## CuMg20MnO24 (space group P2/m)
r2SCAN+U results
incompressibility: 155 GPa

## Zr3Pt2N2 (space group R-3m)
r2SCAN results
incompressibility: 188 GPa

## Ir5Zn2SiB2 (space group P4/mbm)
r2SCAN results
incompressibility: 278 GPa

## Mn4Si3P (space group R3)
r2SCAN results
incompressibility: 186 GPa

## Ba2Ta2O7 (space group Cmcm)
r2SCAN results
incompressibility: 109 GPa

## BaGe3 (space group P63/mmc)
r2SCAN+rVV10 results
incompressibility: 37 GPa

## Ca2CuAsTe (space group P63/mmc)
r2SCAN+rVV10 results
incompressibility: 58 GPa

## Zr2MoBN2 (space group Cmcm)
r2SCAN results
incompressibility: 279 GPa